First-principles data

Within r2SCAN+rVV10, Rb10STe4 in I4/m is found to have an energy of formation of -1.2 eV/atom.
Within r2SCAN, BLaPd3Pt in P6/mmm is found to have an electrons per atom (filled shells, La 5d) of 1.9, a band centre from the Fermi level (filled shells, La 5d) of -3.26 eV, an electrons per atom (filled shells, La 4f) of 0.2, a band centre from the Fermi level (filled shells, La 4f) of -2.55 eV, an electrons per atom (filled shells, Pd 4d) of 9.1 and a band centre from the Fermi level (filled shells, Pd 4d) of -3.82 eV.
BaNiZn4 in Immm was studied in r2SCAN, where its interband ε2 (0.5 eV) equals 87, its interband ε2 (0.75 eV) equals 53, its interband ε2 (1 eV) equals 34, its interband ε2 (1.25 eV) equals 29, its interband ε2 (1.5 eV) equals 24 and its interband ε2 (2 eV) equals 15.
Within r2SCAN, BaSrGa2Si2 in P63/mmc is found to have a plasma frequency of 3.58 eV, a rms Fermi velocity of 5.79 ×10⁵ m/s, a resistivity times mean free path of 22.6 ×10⁻¹⁶ Ω m², a lowest plasma frequency of 2.38 eV, a highest plasma frequency of 4.05 eV and a resistivity times mean free path along best axis of 17.8 ×10⁻¹⁶ Ω m².
GeI4Yb in C2/m was studied in r2SCAN+rVV10, where its hole density of states mass equals 24 m_e, its effective density of valence states at 300 K equals 3e+21 per cm³ and its distance to the next valence band equals 0.00 eV.
Within r2SCAN, Ge4La2Pd3Rh in P-4m2 is found to have a width of hyperbolic range of 0.00 eV and a mean interband ε2 from 800 to 2500 nm of 34.
Within r2SCAN, Dy2CoSi2 in C2/m is found to have a mean Bader charge (Dy) of 1.42 e, a mean Bader charge (Co) of -0.64 e and a mean Bader charge (Si) of -1.10 e.
Within r2SCAN+rVV10 shifted to the HSE06 gap, Cl6CsInTl2 in R-3 is found to have an onset of direct absorption at 1 per μm of 5.05 eV, a theoretical onset above band gap of 0.28 eV, an onset of direct absorption at 10 per μm of 5.11 eV, a direct absorption at 589 nm of 0.00 per μm and an efficiency of an ideal solar cell 0.5 μm thick by direct absorption of 0.0 %.
Ag7Al2Sr3 in R-3m was studied in r2SCAN, where its mean Bader basin volume (Sr) equals 20.2 Å³, its mean Bader basin volume (Ag) equals 25.5 Å³ and its mean Bader basin volume (Al) equals 13.9 Å³.
Ni2InSn in Pmm2 was studied in r2SCAN, where its elastic constant (C11) equals 218 GPa, its elastic constant (C12) equals 66.6 GPa, its elastic constant (C13) equals 67.0 GPa, its elastic constant (C22) equals 199 GPa, its elastic constant (C23) equals 113 GPa and its elastic constant (C33) equals 198 GPa.
Within r2SCAN, CrMnSb2 in P-3m1 (remark: metallic, and in good metals electrons carry most of the heat) is found to have a bulk over shear modulus of 1.79, a longitudinal sound speed of 4.14 km/s, a transverse sound speed of 2.34 km/s, a mean sound speed of 2.61 km/s, a Debye temperature of 278 K and a minimum lattice thermal conductivity of 0.63 W/(m K).
Within r2SCAN, Hf2In5Mg in Pbam is found to have a quadrupole coupling size (Hf) of 85.0 MHz and a highest NQR line (Hf) of 17.8 MHz.
Within r2SCAN, NpO12Rb2Ta3 in R-3m is found to have a hole mass (in the ab plane) of 2.5 m_e and a hole mass (along c) of 4.0 m_e.
C32H30Mn2N2O10 in P-1 was studied in r2SCAN+rVV10, where its mean Bader charge (N) equals -1.35 e, its mean Bader charge (H) equals 0.14 e, its mean Bader charge (Mn) equals 1.57 e, its mean Bader charge (C) equals 0.26 e and its mean Bader charge (O) equals -1.29 e.
Ag3Sc3Te8Ti in R-3m was studied in r2SCAN+rVV10, where its wavelength (dip in reflectance) equals 540 nm and its reflectance (dip in reflectance) equals 34 %.
Within r2SCAN+rVV10, CdNaSb in Pnma is found to have a field gradient Vzz (Na) of 0.12 ×10²¹ V/m², a field gradient's asymmetry (Na) of 0.21, a quadrupole coupling size (Na) of 0.302 MHz, a highest NQR line (Na) of 0.152 MHz, a field gradient Vzz (Cd) of -2.35 ×10²¹ V/m² and a field gradient's asymmetry (Cd) of 0.87.
Within r2SCAN, Ca3Pd3In in Cmcm is found to have an interband ε2 (0.5 eV) of 87, an interband ε2 (0.75 eV) of 59, an interband ε2 (1 eV) of 34, an interband ε2 (1.25 eV) of 19, an interband ε2 (1.5 eV) of 13 and an interband ε2 (2 eV) of 6.8.
Within r2SCAN+U, V2O3F in Cmcm is found to have a largest spin moment within a sphere of 1.45 μB and a best other order less best altermagnet of -25 meV per magnetic atom.
Within r2SCAN, Ag7Ga3 in C2/m is found to have an elastic constant (C11) of 135 GPa, an elastic constant (C12) of 87.2 GPa, an elastic constant (C13) of 66.0 GPa, an elastic constant (C22) of 110 GPa, an elastic constant (C23) of 84.9 GPa and an elastic constant (C33) of 133 GPa.
Sr3NbAs3O in Pnma was studied in r2SCAN+rVV10, where its nearest neighbours (Nb–O) equals 1.88 Å, its nearest neighbours (Nb–As) equals 2.44 Å and its nearest neighbours (Sr–O) equals 2.50 Å.
Within r2SCAN+rVV10, SrCaSeS in R3m is found to have a nearest neighbours (Ca–S) of 2.90 Å, a nearest neighbours (Ca–Se) of 2.96 Å and a nearest neighbours (Sr–S) of 3.00 Å.
Within r2SCAN+U, Eu2MoO6Pu in C2/m is found to have an energy of formation of -3.0 eV/atom.
CsCaICl2 in P4/mmm was studied in r2SCAN+rVV10, where its theoretical band gap equals 5.1 eV.
Within r2SCAN, Eu2InTl3 in P3m1 is found to have a states at the Fermi level of 0.21 per eV per atom.
BaCeS3 in Pnma was studied in r2SCAN+rVV10, where its elastic constant (C11) equals 93.3 GPa, its elastic constant (C12) equals 36.0 GPa, its elastic constant (C13) equals 54.2 GPa, its elastic constant (C22) equals 104 GPa, its elastic constant (C23) equals 43.3 GPa and its elastic constant (C33) equals 74.4 GPa.
Within r2SCAN+U, Mo3NaO8 in C2/m is found to have an energy above hull of 19 meV/atom and a density of 3.98 g/cm³.
Cu2NiO4Sn in P2/m was studied in r2SCAN+U shifted to the HSE06 gap, where its theoretical onset above band gap equals 1.17 eV, its onset of direct absorption at 10 per μm equals 3.92 eV, its direct absorption at 589 nm equals 0.00 per μm and its efficiency of an ideal solar cell 0.5 μm thick by direct absorption equals 3.4 %.
Within r2SCAN+rVV10, Ni2Se in Cmcm is found to have a bulk modulus of 51 GPa.
Within r2SCAN shifted to the HSE06 gap, GaIrS in Pmn21 is found to have a refractive index at 589 nm (along a) of 4.71, a refractive index at 589 nm (along b) of 4.56 and a refractive index at 589 nm (along c) of 4.21.
Ni3Si5Zn in C2/c was studied in r2SCAN, where its mean Bader basin volume (Ni) equals 13.3 Å³, its mean Bader basin volume (Zn) equals 11.7 Å³ and its mean Bader basin volume (Si) equals 13.2 Å³.
Within r2SCAN, Sr4Pt2Ag in R-3m is found to have a mean Bader charge (Sr) of 1.27 e, a mean Bader charge (Pt) of -2.08 e and a mean Bader charge (Ag) of -0.91 e.
Within r2SCAN, C15 Al2Eu is found to have a states at the Fermi level per eV per atom of its element (Eu 5d) of 0.60, a states at the Fermi level per eV per atom of its element (Eu 4f) of 0.83 and a states at the Fermi level per eV per atom of its element (Al 3p) of 0.32.